- CdMgS2 (I-42d, no. 122): DFT-HSE06 theoretical band gap 3.25 eV